First-principles data

V₃Cr₅ [P4/mmm]; DFT-r2SCAN; E_f 0.0 eV per atom
LaGe (lanthanum monogermanide) [Cmcm]; DFT-r2SCAN; E_f -0.9 eV per atom
Au2GeS3 [Cmc21]; r2SCAN+rVV10; E_f -0.2 eV per atom
C4H4N2O3 [P21/c]; r2SCAN+rVV10; E_f -0.6 eV per atom
Au₈Al₃ [R3̄c]; DFT-r2SCAN; E_f -0.3 eV per atom
C7H6Br2N4Zn [P21/c]; r2SCAN+rVV10; E_f -0.1 eV per atom
Ra₂LuAg₅S₆ [C2/m]; DFT-r2SCAN; E_f -1.2 eV per atom
CdPdNpO₆ [P3̄1c]; DFT-r2SCAN; E_f -1.8 eV per atom
Ba₂RhIrN₂ [Pmmm]; DFT-r2SCAN; E_f -0.6 eV per atom
NbVCo₂Sn₂ [Pm]; DFT-r2SCAN; E_f -0.2 eV per atom
BaNiRhZn [R3m]; DFT-r2SCAN; E_f -0.3 eV per atom
Ag₂AlAsSe₄ [I4̄]; r2SCAN+rVV10; E_f -0.3 eV per atom
RbRu(SO₄)₂ [C2/m]; DFT-r2SCAN; E_f -1.5 eV per atom
Sc₃Ni₈Cu [R3m]; DFT-r2SCAN; E_f -0.4 eV per atom
BH3Se [Pmc21]; r2SCAN+rVV10; E_f -0.1 eV per atom
AgPb₂US₅ [Cmc2₁]; r2SCAN+rVV10; E_f -0.9 eV per atom